According to transition-state theory on rev-vdW-DF2//r²SCAN+rVV10, tricarbonyl(cycloheptatriene)molybdenum adsorbed on a full inhibitor layer of pyridine (bound by pyridine → C5H4N* + ½ H2; 4.5 per nm²), less one molecule per cell, on bare TiN(100) (1.78 nm² cell, gas at 10 Pa) (remark: not checked against measurements; its electronic state is in doubt; with estimated vibrations) has a lg θ<sub>eq</sub> for molecular adsorption at 250 °C, with no reactions considered of -10.0.

According to transition-state theory on optB88-vdW//r²SCAN+rVV10, MoO2Cl2 adsorbed on a full inhibitor layer of aniline (bound by aniline + NH2* → C6H6N* + NH3; 3.8 per nm²) on amino-functionalized HfO<sub>2</sub>(001) (monoclinic phase, μ-NH<sub>2</sub> coverage 3.8/nm², μ-OH coverage 3.8/nm²) (surface cell area 1.06 nm², p = 10 Pa) (remark: not checked against measurements; the slab has a lower form; with estimated vibrations) has a lg θ<sub>eq</sub> for molecular adsorption at 400 °C, with no reactions considered of -8.6.

At the transition-state theory on rev-vdW-DF2//r²SCAN+rVV10 level, trimethylaluminium adsorbed on a full inhibitor layer of butanethiol (bound by BuSH → C4H9S* + ½ H2; 6.1 per nm²), less one molecule per cell, on W(110) (clean surface) (surface cell area 1.48 nm², p = 10 Pa) (remark: not checked against measurements; the reference layer relaxed to a lower form; with estimated vibrations) shows a lg θ<sub>eq</sub> for molecular adsorption at 250 °C, with no reactions considered of -8.9.

According to transition-state theory on r²SCAN+rVV10, triisobutylaluminium adsorbed on a full inhibitor layer of aniline (bound by aniline → C6H6N* + ½ H2; 5.4 per nm²) on Cu(111) (clean surface) (surface cell area 1.48 nm², p = 10 Pa) (remark: not checked against measurements; with estimated vibrations) has a lg θ<sub>eq</sub> for molecular adsorption at 250 °C, with no reactions considered of -9.8.

At the transition-state theory on rev-vdW-DF2//r²SCAN+rVV10 level, (1,3-cyclohexadiene)(methylcyclopentadienyl)iridium adsorbed on Ru(0001) (clean surface) (surface cell area 1.01 nm², p = 10 Pa) (remark: this method missed its lab check on desorption; crowded by its periodic images; the adsorbed molecule has a nearly broken bond) shows a lg θ<sub>eq</sub> for molecular adsorption at 250 °C, with no reactions considered of 0.0.